OFR2 gives trigonal BaMgCu$_{2}$P$_{2}$ in P$\bar{3}$m1, No. 164 a volume of 18 Å³ per atom.
r²SCAN+D3(BJ) gives tetragonal F in I4/m, No. 87 (under 2 GPa) a volume of 13 Å³ per atom.